Calculated properties

HSE06+BSE run on perovskite TaKO₃, P4mm starting geometry finished: index of refraction at 589 nm (excitons included) = 2.417 [experimental value: refractive index = 2.216 (single crystal)]
r2SCAN run on trigonal ordered Zn₀.₅Hg₀.₅Se₀.₇₅Te₀.₂₅ (space group P3m1) finished: atomic volume = 28 A^3/atom
SOGGA11 run on Mo2In3Sb (space group Fmm2) finished: DOS within ~0.2 eV of EF = 0.523 states/eV per atom
mBEEF run on CoNi2 (space group I4/mmm) finished: atomic volume = 10 A^3/atom